Simulation summary

Within RPBE//rev-vdW-DF2, the reaction NH2* + O* → NH* + OH* on Mo(321) (remark: not checked against measurements) is found to have a reaction energy for separately adsorbed reactants and products of 0.39 eV.
Within r2SCAN+rVV10//rev-vdW-DF2, the reaction Hf(N(CH3)2)* + H* → Hf* + HN(CH3)2* on Si-terminated HfSi(210) (axes b < c < a) (remark: this method puts whole depositions too far uphill) is found to have a reaction energy for separately adsorbed reactants and products of 0.81 eV.
Within HSE06-D3(BJ)//r2SCAN+rVV10, the reaction AsH3 → AsH2* + H* (with the H going to the surface's O, opening one of the surface's Si-O bonds) on a-SiO₂ in the dried state (surface concentration of free OH: 1.4/nm²) with Si sites that are strained and exposed (lateral cell area: 1.45 nm²) (remark: not checked against measurements; one patch of a glass that a learned potential made; the slab has a lower form) is found to have a reaction energy before product desorption, relative to the separated reactants of -1.41 eV.
Within HSE06-D3(BJ)//r2SCAN+rVV10, the reaction InMe3 → InMe2* + Me* (InMe3 = trimethylindium) on a-Al₂O₃ with an OH site density of 7.2 sites/nm² (lateral cell area: 1.11 nm²) (remark: not checked against measurements; one patch of a glass that a learned potential made; the slab has a lower form) is found to have a reaction energy before product desorption, relative to the separated reactants, with the surface annealed of -1.42 eV.
Within RPBE//rev-vdW-DF2, the reaction Rh(cod)(Cp)* + H* → Rh(cod)* + CpH* on Rh(111) (cod: 1,5-cyclooctadiene) (remark: this method puts whole depositions too far uphill) is found to have a reaction energy for separately adsorbed reactants and products of -0.90 eV.
Within r2SCAN+rVV10//rev-vdW-DF2, the reaction Ru(C2H5)Cp(CO)2* + O* → Ru(CH3CH)Cp(CO)2* + OH* on Ru(10-15) (remark: this method puts whole depositions too far uphill) is found to have a reaction energy for separately adsorbed reactants and products of -0.23 eV.
Within rev-vdW-DF2//r2SCAN+rVV10, the reaction HfCp2Cl2 → Hf(C5H5)2Cl* + Cl* (HfCp2Cl2 = dichlorobis(cyclopentadienyl)hafnium) at a full inhibitor layer of bis(dimethylamino)dimethylsilane (bound by SiMe2(NMe2)2 → SiC4H12N* + C2H6N*; 1.3 per nm²) on clean W(110) surface (lateral cell area: 1.48 nm²) (remark: not checked against measurements; a product has no bond to the surface, and might desorb; the inhibitors move aside, over an unknown barrier) is found to have a reaction energy before product desorption, relative to the separated reactants of 0.67 eV.
Within rev-vdW-DF2, the decomposition of adsorbed Mo(NH₃)(CO)₅ to adsorbed Mo(NH₃)(CO)₄ and CO over the Mo/N-terminated (001) surface of β-Mo₂N (remark: this method puts whole depositions too far uphill) is found to have a reaction energy for separately adsorbed reactants and products of -1.13 eV.
Within optB88-vdW//rev-vdW-DF2, the dissociation of SiHN(C(CH₃)(NCH₃))(CH₃)* into Me-amd* and SiH* on Ir(111) (Me-amd: N,N'-dimethylacetamidinate) (remark: not checked against measurements) is found to have a reaction energy for separately adsorbed reactants and products of -0.28 eV.